Simulation summary

1. Zr4O5N in P-42m: DFT-r2SCAN volume per atom 11 Å3/atom
2. bismuth tellurium iodide in F4̄3m: r²SCAN+rVV10 volume per atom 40 Å3/atom
3. Cu₂GaNiZn in I4mm: DFT-r2SCAN volume per atom 12 Å3/atom
4. discandium carbide in P3̄m1: DFT-r2SCAN volume per atom 18 Å3/atom
5. CuNiSi₂Th in I4̄m2: DFT-PBEsol volume per atom 16 Å3/atom
6. B₄Mg₃Si in P6̄m2: DFT-r2SCAN volume per atom 12 Å3/atom
7. Al₂Cu₂Se₃Te in C2: DFT-HSE06 volume per atom 23 Å3/atom
8. N₄ScTa₂Zr in P3̄m1: DFT-r2SCAN volume per atom 11 Å3/atom